Simulation summary

When a hexagonal Ni₅P₂(10-10) slab (No. 185) (terminated by 2 Ni, with NiP₂ beneath) is calculated with r2SCAN, the direction-averaged surface stress (tensile positive) is 1.7 N/m.
We ran r2SCAN on a hexagonal ScAlCO(11-20) slab (No. 186) (ScAlCO-terminated, with ScAlCO beneath) and found that its direction-averaged surface stress (tensile positive) is -0.6 N/m.
When the (40-1) surface of BaTe2F10 (C2/c) (ending in F (out of 3 F) over TeF (out of TeF2), F (out of TeF2), 2 F (out of 3 F) and Ba) is calculated with r²SCAN+rVV10, the direction-averaged surface stress (tensile positive) is 0.0 N/m.
When the (111) surface of Heusler Pd2HfAl (Fm-3m) (ending in half a plane of Al over Pd) is calculated with r2SCAN, the direction-averaged surface stress (tensile positive) is 1.6 N/m.
When a tetragonal DyRhIn₅(100) slab (No. 123) (terminated by half a layer of In, with DyRhIn₂ beneath) is calculated with r2SCAN, the direction-averaged surface stress (tensile positive) is 1.8 N/m.
When an orthorhombic RbLiBr₂(130) slab (No. 63) (Li-terminated, with Rb beneath) is calculated with r²SCAN+rVV10, the direction-averaged surface stress (tensile positive) is 0.0 N/m.
When the (10-10) surface of Y3Mg3IrPd2 (P-62m) (ending in Y over Pd) is calculated with r2SCAN, the direction-averaged surface stress (tensile positive) is 0.6 N/m.
We ran r2SCAN on an orthorhombic Ba₃IrO₅(011) slab (No. 71) (terminated by half a layer of Ba, with O, Ba and O beneath) and found that its direction-averaged surface stress (tensile positive) is -0.1 N/m.
We ran r2SCAN on the (101) surface of HgCd4O5 (C2/m) (ending in HgCd4O5 over HgCd4O5) and found that its direction-averaged surface stress (tensile positive) is 3.1 N/m.
When a monoclinic Na₂PdF₄(11-1) slab (No. 14) (F-terminated, with F and F beneath) is calculated with r2SCAN, the direction-averaged surface stress (tensile positive) is 0.3 N/m.
When the (010) surface of Ag2InSnS4 (Pmn21) (ending in 2 S over 2 Ag) is calculated with r²SCAN+rVV10, the direction-averaged surface stress (tensile positive) is 0.2 N/m.
When the (001) surface plane of tetragonal MoB (molybdenum monoboride) (No. 141) (B-terminated, with Mo beneath) is calculated with r2SCAN, the direction-averaged surface stress (tensile positive) is 3.8 N/m.